Simulation summary

When an O atom (bonded to 1 In, 1 Ga and 1 Zn; 2.95 Å from the defect) at interstitial H (charge +1; as a hydroxyl; nearest metals Zn at 2.3 Å, Zn at 2.4 Å, Zn at 2.5 Å, In at 2.5 Å and In at 2.7 Å) in InGaZnO4 in the amorphous state is calculated with r2SCAN (remark: such values missed their lab check; a learned potential made the glass), the ¹⁷O quadrupolar coupling constant C_Q is 4.37 MHz and the asymmetry ηQ of the quadrupole coupling tensor is 0.64.

We ran LAK on r2SCAN geometries on an O atom (bonded to 2 In, 1 Ga and 1 Zn; 2.76 Å from the defect) at interstitial H (charge +1; as a hydroxyl; nearest metals Zn at 2.2 Å, Zn at 2.6 Å, In at 2.6 Å, In at 2.7 Å and In at 2.8 Å) in amorphous In-Ga-Zn oxide (In:Ga:Zn = 4:2:3) (remark: such values missed their lab check; a learned potential made the glass) and found that its ¹⁷O quadrupolar coupling constant C_Q is 3.07 MHz.

We ran r2SCAN on an O atom (bonded to 2 In and 1 Zn; 3.29 Å from the defect) at an O vacancy (charge +2; the missing O was bonded to 3 In and 1 Zn; nearest metals In at 2.3 Å, In at 2.4 Å, In at 2.4 Å, Zn at 2.7 Å and Ga at 3.6 Å) in amorphous InGaZnO_x (In/Ga/Zn molar ratio 4/1/1) (remark: such values missed their lab check; a learned potential made the glass; includes a lasting rearrangement of the glass) and found that its ¹⁷O quadrupolar coupling constant C_Q is 4.59 MHz and its asymmetry ηQ of the quadrupole coupling tensor is 0.06.

When an O atom (bonded to 2 Ga and 2 Zn; to 1 Ga and 2 Zn without the defect; 3.69 Å from the defect) at an O vacancy (charge +2; the missing O was bonded to 1 Ga and 2 Zn; nearest metals Ga at 1.8 Å, Zn at 2.1 Å, Zn at 2.2 Å, Ga at 3.2 Å and Zn at 3.5 Å) in amorphous oxide of Ga and Zn in the atomic ratio 1:1 is calculated with r2SCAN (remark: such values missed their lab check; a learned potential made the glass), the ¹⁷O quadrupolar coupling constant C_Q is -3.88 MHz and the asymmetry ηQ of the quadrupole coupling tensor is 0.86.

We ran r2SCAN on an O atom (bonded to 4 Zn; 2.34 Å from the defect) at an O vacancy (charge 0; the missing O was bonded to 4 Zn; nearest metals Zn at 1.5 Å, Zn at 1.6 Å, Zn at 2.3 Å, Zn at 2.4 Å and Zn at 3.6 Å) in amorphous oxide of Ga and Zn in the atomic ratio 1:5 (remark: such values missed their lab check; a learned potential made the glass) and found that its ¹⁷O quadrupolar coupling constant C_Q is -2.21 MHz and its asymmetry ηQ of the quadrupole coupling tensor is 0.52.

When an O atom (bonded to 2 In and 1 Ga at 1.86 to 2.26 Å) in amorphous InGaZnO_x (In/Ga/Zn molar ratio 2/1/1) (quenched sample no. 7, free of defects) is calculated with r2SCAN (remark: such values missed their lab check; a learned potential made the glass), the ¹⁷O quadrupolar coupling constant C_Q is 5.31 MHz and the asymmetry ηQ of the quadrupole coupling tensor is 0.28.

We ran HSE06 on r2SCAN geometries on an O atom (bonded to 2 In and 1 Ga; 2.46 Å from the defect) at an O vacancy holding two H (charge 0; as two H on metals; the missing O was bonded to 4 In; nearest metals In at 1.9 Å, In at 2.2 Å, In at 2.4 Å, In at 2.4 Å and Ga at 3.4 Å) in amorphous InGaZnO_x (In/Ga/Zn molar ratio 3/1/2) (remark: such values missed their lab check; a learned potential made the glass) and found that its ¹⁷O quadrupolar coupling constant C_Q is 4.30 MHz.

We ran LAK on r2SCAN geometries on an O atom (bonded to 3 In and 1 Zn at 2.07 to 2.24 Å) in amorphous InGaZnO_x (In/Ga/Zn molar ratio 2/1/3) (quenched sample no. 1, free of defects) (remark: such values missed their lab check; a learned potential made the glass) and found that its ¹⁷O quadrupolar coupling constant C_Q is 2.87 MHz.